First-principles data

| Compound | Space group | Case | Theory | Result |
|---|---|---|---|---|
| SnRh₃ | Pm3̄m | - | PET-OMAD-S (machine-learned potential) | E_form -0.29 eV/atom |
| Ti₄C₂GeSn | P6̄m2 | - | BEEF-vdW | density of states N(E) averaged over approximately E_F ± 0.4 eV 0.469 states/eV per atom |
| Ba2SrZr2PbO9 | P-3m1 | - | DD-r2SCANH | computed band-gap energy 5.33 eV |
| Pd₂P(311) | Fm3̄m | 8.5 Å film | rev-vdW-DF2 | workfunction 5.02 eV |